{"formula": "GaInPAs", "sg": "Pmm2, #25", "xc": "revPBE+D3(BJ)", "computed Eg [eV]": 0.16}
{"formula": "Ni2Ir2GeSi3", "sg": "Pm, #6", "xc": "GGA-PBEsol", "volume per atom [Å3/atom]": 13.3}
{"formula": "Sn2Ge2S4Se3Te", "sg": "P3m1", "case": "2 + 2 superlattice", "xc": "DFT-LDA", "formation energy from the elements [eV per atom]": -0.25}
{"formula": "WNb", "sg": "Pm-3m, #221", "case": "1/1 superlattice", "xc": "r2SCAN+D3(BJ)-ATM", "DOS within ~0.4 eV of EF [states/eV per atom]": 0.630}
{"formula": "Mn3Cu3Sn2", "sg": "P-6m2", "case": "1 + 1 superlattice", "xc": "MACE-MPA-0 (machine-learned potential)", "formation energy from the elements [eV per atom]": 0.07}
{"formula": "Zn4Se2TeS", "sg": "Pm, #6", "case": "1/1 superlattice", "xc": "WC", "remark": "doubtful: it includes the strain energy of another functional's geometry", "formation energy from the elements [eV per atom]": -0.60}
{"formula": "CdCl2", "case": "sheet, 2L, parallel orientation, Cl eclipsing Cl", "xc": "DFT-LDA", "IP [eV]": 8.13}
{"formula": "TiZrSi2", "sg": "Pmn2_1, #31", "xc": "GGA-PBE", "cell parameter a [Å]": 3.729, "b [Å]": 6.769, "lattice parameter c [Å]": 5.182, "calculated density [g/cc]": 4.958, "mean nearest-neighbour (NN) spacing [Å]": 2.546, "average bond length from Ti to its 7 closest atoms [Å]": 2.656}
{"formula": "AlGaSb2", "sg": "Cm, #8", "xc": "PET-MAD-S 1.6 (machine-learned potential)", "volume per atom [Å3/atom]": 29.2}
{"formula": "Ag2TaNbO6", "sg": "R32", "case": "2 + 2 superlattice", "xc": "MACE-MPA-0 (machine-learned potential)", "formation energy from the elements [eV per atom]": -2.04}
{"formula": "NbHfC2", "sg": "P-6m2, #187", "xc": "MACE-MPA-0 (machine-learned potential)", "elastic stiffness coefficient c44 [GPa]": 110.4, "maximum phonon frequency at Γ (simulation cell) [1/cm]": 498.9}
{"formula": "HfTiB2", "sg": "Pmc21", "xc": "GGA-PBEsol", "formation energy from the elements [eV per atom]": -0.82}